Calculated properties

| crystal | case | theory | result |
|---|---|---|---|
| μ-Ta7Co6 | shear strain of +1.5% between the [0001] and [11-20] directions | SevenNet-0 (machine-learned potential) | strain energy 0.200 meV atom⁻¹; stress in shear 0.299 GPa |
| PtAsF | free-standing 2D crystal, in-plane uniaxial ε = +3%, ⊥ shortest lattice translation, other dimensions kept constant | PET-OMat-S (machine-learned potential) | strain energy 4.011 meV atom⁻¹; uniaxial stress as force per unit width (positive for tension) 1.290 N/m |